DFT results

Compound, Space group, Functional, Remark, Energy of mixing from Y2AsBr3 and In2AsBr3 in the P4/mmm structure [meV/atom]
InY3As2Br6, Fmmm, WC, doubtful: the cell and its end members may not have kept one structure, 14.62